Calculations on RuPt2Zn [I-4m2] with GGA-PBEsol (remark: without LO-TO splitting) yield a top zone-centre optical mode of 222 cm^-1. Calculations on B2 MgLa [Pm-3m] with r²SCAN (remark: without LO-TO splitting) yield a top zone-centre optical mode of 201 cm^-1. Calculations on Ni2AuSn2 [P3m1, #156] (at 3 GPa) with HSE06 (remark: without LO-TO splitting) yield a top zone-centre optical mode of 249 cm^-1. With r²SCAN, we obtain for HfZr2C3 [P3m1, #156] (+1.6% biaxial strain in the (0001) plane, other dimensions held) (remark: without LO-TO splitting) a top zone-centre optical mode of 654 cm^-1. With GGA-PBEsol, we obtain for Na2MgHfTe4 [P2/m, #10] (remark: without LO-TO splitting) a top zone-centre optical mode of 227 cm^-1. With r²SCAN, we obtain for CsTlHfF6 [P312, #149] (remark: without LO-TO splitting) a top zone-centre optical mode of 576 cm^-1. With LDA, we obtain for Hf3Mo [Immm, #71] (remark: without LO-TO splitting) a top zone-centre optical mode of 195 cm^-1. Calculations on Hf2GeN4 [I-42d, #122] (+2.4% uniaxial strain along [001]) with r²SCAN (remark: without LO-TO splitting) yield a top zone-centre optical mode of 788 cm^-1.